Computed values

When the (101) surface of LaRhAsF [P4/nmm] (7.3 Å film) is calculated with PBEsol+DMFT, the largest lasting moment of a d shell in the paramagnet is 0.056 μB and the largest instantaneous moment of a d shell is 1.205 μB.
When Ru2CoNi2Al5 [#123] is calculated with PBEsol+DMFT, the largest lasting moment of a d shell in the paramagnet is 0.283 μB and the largest instantaneous moment of a d shell is 1.366 μB.
When BaRhTeO6(11-20) surface [#149] (film 7.8 angstroms in thickness) is calculated with PBEsol+DMFT, the largest lasting moment of a d shell in the paramagnet is 0.506 μB and the largest instantaneous moment of a d shell is 1.324 μB.
We ran PBEsol+DMFT on Mn replacing Fe (next to 4 Fe and 4 Si) in gupeiite (Fe3Si) (doped with 4.17% manganese) and found that its largest lasting moment of a d shell in the paramagnet is 2.308 μB and its largest instantaneous moment of a d shell is 2.583 μB.
We ran PBEsol+DMFT on W replacing Ti in cubic TiAl3 (doped with 25% tungsten) and found that its largest lasting moment of a d shell in the paramagnet is 0.204 μB and its largest instantaneous moment of a d shell is 1.646 μB.
When NaRhF6 [#225] is calculated with PBEsol+DMFT, the largest lasting moment of a d shell in the paramagnet is 1.668 μB and the largest instantaneous moment of a d shell is 2.031 μB.
When Ta3V2CN4 [#187] is calculated with PBEsol+DMFT, the largest lasting moment of a d shell in the paramagnet is 0.201 μB and the largest instantaneous moment of a d shell is 1.731 μB.
When CrMn2Si(110) surface [#123] (film 3.9 angstroms in thickness) is calculated with PBEsol+DMFT, the largest lasting moment of a d shell in the paramagnet is 1.391 μB, the largest instantaneous moment of a d shell is 2.420 μB and the mass enhancement of the quasiparticles is 2.616.
We ran PBEsol+DMFT on Ba3Cr2S6 [R-3c] (remark: not the ground state) and found that its largest lasting moment of a d shell in the paramagnet is 3.174 μB and its largest instantaneous moment of a d shell is 3.377 μB.
When CsCl-type RuAl is calculated with PBEsol+DMFT, the largest lasting moment of a d shell in the paramagnet is 0.127 μB and the largest instantaneous moment of a d shell is 1.410 μB.
We ran PBEsol+DMFT on Sb replacing Pd (site 2 of 2) in Ba2CaPd3O6 [#69] (1 out of 6) and found that its largest lasting moment of a d shell in the paramagnet is 0.795 μB and its largest instantaneous moment of a d shell is 0.963 μB.
We ran PBEsol+DMFT on Ru2ZnO6 [#136] and found that its largest lasting moment of a d shell in the paramagnet is 0.603 μB, its largest instantaneous moment of a d shell is 1.787 μB and its mass enhancement of the quasiparticles is 1.508.
When TiMnSb(001) surface [#129] (film 12.1 angstroms in thickness) is calculated with PBEsol+DMFT, the largest lasting moment of a d shell in the paramagnet is 0.287 μB, the largest instantaneous moment of a d shell is 1.971 μB and the mass enhancement of the quasiparticles is 1.334.
When a neutral Ba monovacancy in Ba2LaFeO6 [#225] (cell size N_atoms = 30) is calculated with PBEsol+DMFT (remark: not the ground state), the largest lasting moment of a d shell in the paramagnet is 2.851 μB and the largest instantaneous moment of a d shell is 3.123 μB.
When the (11-20) surface of SrMnF6 [R-3m] (3.6 Å film) is calculated with PBEsol+DMFT, the largest lasting moment of a d shell in the paramagnet is 2.955 μB and the largest instantaneous moment of a d shell is 3.106 μB.
We ran PBEsol+DMFT on the (100) surface of CaRuCoSi2 [I-4m2] (6.0 Å film) and found that its largest lasting moment of a d shell in the paramagnet is 0.492 μB, its largest instantaneous moment of a d shell is 1.413 μB and its mass enhancement of the quasiparticles is 1.405.
When NbFeGe(010) surface [#62] (film 7.6 angstroms in thickness) is calculated with PBEsol+DMFT, the largest lasting moment of a d shell in the paramagnet is 2.349 μB and the largest instantaneous moment of a d shell is 2.624 μB.
When delafossite PdCoO2 [#166] is calculated with PBEsol+DMFT, the largest lasting moment of a d shell in the paramagnet is 0.097 μB and the largest instantaneous moment of a d shell is 1.031 μB.
We ran PBEsol+DMFT on Mn replacing Al (site 2 of 3) in Ga4Al3N7 [#8] (doped with 11.1% manganese) and found that its largest lasting moment of a d shell in the paramagnet is 3.823 μB and its largest instantaneous moment of a d shell is 3.931 μB.
When the (100) surface of MoIr2Co [I4/mmm] (3.8 Å film) is calculated with PBEsol+DMFT, the largest lasting moment of a d shell in the paramagnet is 1.250 μB, the largest instantaneous moment of a d shell is 1.804 μB and the mass enhancement of the quasiparticles is 2.813.
We ran PBEsol+DMFT on Ge replacing Al in AlTiNbO6 [#9] (1 out of 4) and found that its largest lasting moment of a d shell in the paramagnet is 0.942 μB and its largest instantaneous moment of a d shell is 1.390 μB.
We ran PBEsol+DMFT on CoPt5(010) surface [#65] (film 11.6 angstroms in thickness) and found that its largest lasting moment of a d shell in the paramagnet is 1.809 μB and its largest instantaneous moment of a d shell is 2.006 μB.
We ran PBEsol+DMFT on Al replacing Pt in CoPt4 [#12] (1 out of 24) and found that its largest lasting moment of a d shell in the paramagnet is 1.638 μB and its largest instantaneous moment of a d shell is 1.923 μB.
When Ti3Ag4 [#139] is calculated with PBEsol+DMFT, the largest lasting moment of a d shell in the paramagnet is 0.617 μB, the largest instantaneous moment of a d shell is 1.779 μB and the mass enhancement of the quasiparticles is 1.539.
When Ni2Cu(001) surface [#141] (film 10.5 angstroms in thickness) is calculated with PBEsol+DMFT, the largest lasting moment of a d shell in the paramagnet is 0.666 μB, the largest instantaneous moment of a d shell is 1.023 μB and the mass enhancement of the quasiparticles is 2.975.
We ran PBEsol+DMFT on Li2V2Os2SnPb [P-4m2] and found that its largest lasting moment of a d shell in the paramagnet is 0.108 μB and its largest instantaneous moment of a d shell is 1.880 μB.
We ran PBEsol+DMFT on P replacing O in H2MnOCl2 [#62] (doped with 12.5% phosphorus) and found that its largest lasting moment of a d shell in the paramagnet is 4.872 μB and its largest instantaneous moment of a d shell is 4.885 μB.
We ran PBEsol+DMFT on SnCuCr4Se8 [I-4m2] and found that its largest lasting moment of a d shell in the paramagnet is 3.290 μB and its largest instantaneous moment of a d shell is 3.513 μB.
When Co replacing Fe in Hf2FeIr [#225] (1 out of 8) is calculated with PBEsol+DMFT, the largest lasting moment of a d shell in the paramagnet is 1.061 μB and the largest instantaneous moment of a d shell is 1.913 μB.
When Rb4MnBr6 [#167] is calculated with PBEsol+DMFT, the largest lasting moment of a d shell in the paramagnet is 4.882 μB and the largest instantaneous moment of a d shell is 4.894 μB.
When SrNi2Ge2(101) surface [#139] (film 3.8 angstroms in thickness) is calculated with PBEsol+DMFT, the largest lasting moment of a d shell in the paramagnet is 0.048 μB, the largest instantaneous moment of a d shell is 0.983 μB and the mass enhancement of the quasiparticles is 1.122.
When In2MnTi2S6 [#12] is calculated with PBEsol+DMFT, the largest lasting moment of a d shell in the paramagnet is 4.632 μB and the largest instantaneous moment of a d shell is 4.673 μB.